First-principles data

Within PBEsol ΔSCF on r²SCAN+rVV10 geometries, a C atom (in a molecule with no bond to the surface; bonded to 3 H and N) of intact adsorbed HNEtMe on α-cristobalite SiO₂(101) surface with 4.9 single silanol groups per nm² (coverage 0.61 × 10¹⁴ cm⁻²) (remark: not checked against measurements; at best metastable, as a reacted form is lower) is found to have a core-level C 1s binding-energy shift (relative to C bonded to 3 H and N in gaseous HNEtMe) of 0.32 eV.
Within PBEsol ΔSCF on r²SCAN+rVV10 geometries, a C atom (in C2H5; bonded to 2 H and C, and to Si of the surface) of reacted ZnEt2 (split into C2H5Zn (on Ge) and C2H5 (on Si)) on clean Si₀.₅Ge₀.₅(100)-p(2×2) with buckled dimers (coverage 0.82 × 10¹⁴ cm⁻²) (remark: not checked against measurements; one random arrangement of the alloy; other products may be lower) is found to have a core-level C 1s binding-energy shift (relative to C bonded to 2 H, C and Zn in gaseous ZnEt2) of -0.72 eV.